DFT results

At the GGA-PBE level, zinc blende CdS (+3% biaxial strain in the (001) plane) shows a calculated E_g (direct) of 0.867 eV. Experiment gives unstrained CdS (zincblende, F-43m) a band gap of 2.4 eV (300 K, direct). At the GGA-PBEsol level, H-phase Ti2CAl shows a formation energy per atom of -0.77 eV atom⁻¹.